Simulation summary

1. amorphous InGaZnO4 of low density (5.24 g/cm³), O atom (bonded to 1 Ga and 2 Zn at 1.82 to 1.88 Å), defect-free, quenched sample 1: r2SCAN with semicore states (remark: such values missed their lab check; a learned potential made the glass) C_Q (e²qQ/h) of ¹⁷O 4.75 MHz